Calculated properties

SCAN run on Al3GaAs2Sb2 (space group Pm) (remark: doubtful: it includes the strain energy of another functional's geometry) finished: energy of mixing from Ga2AsSb and Al2AsSb in the R3m structure = 2.957 meV/atom